Simulation summary

Formula  Symmetry  Case  Theory  Remark  Result
Sc2NiAl4Ge2  I4/mmm  -  PBEsol  without LO-TO splitting  maximum zone-center phonon frequency (no LO-TO splitting) 389 cm^-1
ordered Sn₀.₅Ge₀.₅Te  Cm, monoclinic  (010) slab, 10.7 Å thick film  optB86b-vdW  -  conduction band minimum below the vacuum level 4.29 eV
CsVI₃  P6₃/mmc, hexagonal  neutral vanadium vacancy (Vac(V)), 30-atom supercell, referenced to the pure elements  PET-OMat-S+D3(BJ) (machine-learned potential)  not the ground state  E_f -0.36 eV
Sn₂Ge₅  Cm, monoclinic  P atom occupying a Ge lattice site (PGe) (site 3 of 10), sublattice concentration 1/30  r2SCAN  -  electronic DOS in a window of about ±0.4 eV centered on the Fermi energy 0.121 states/eV per atom
V2NiCu  P4/mmm  (110) surface, 8.8 Å film  vdW-DF3-opt1  -  work function φ 4.45 eV
Al2AsSb  Amm2  (110) surface, 7.7 Å film  N12-SX  -  electronic DOS in a window of about ±0.2 eV centered on the Fermi energy 0.078 states/eV per atom
YAu2Ga2  P4/nmm  (100) surface, 8.5 Å film  PET-MAD-S 1.6 (machine-learned potential)  doubtful: the cells may differ in a second way, such as a distortion that only some of them made, so their differences needn't come from the stated change  E_surf 1.22 J/m²
Mg₃La₄Sc  P4/mmm, tetragonal  -  r2SCAN  -  a-axis lattice constant 3.950 Å; unit-cell parameter c 16.12 Å; density ρ 4.446 g cm⁻³; average nearest-neighbor distance ⟨dNN⟩ 3.433 Å; minimum distance between any two atoms 3.418 Å
PtBiAs  P213  -  r2SCAN  -  formation energy -0.38 eV atom⁻¹
Y₂Te₃  Fddd, orthorhombic  (001) slab, 6.4 Å thick film  HISS  -  computed minimum direct band gap 2.148 eV
TaRhAl2  P4/mmm  (110) surface, 8.3 Å film  SOGGA  doubtful: it includes the strain energy of another functional's geometry  E_surf 2.35 J/m²
MgCd2S3  Cmc21  (010) surface, 7.1 Å film  optPBE-vdW  doubtful: it includes the strain energy of another functional's geometry  E_surf 0.52 J/m²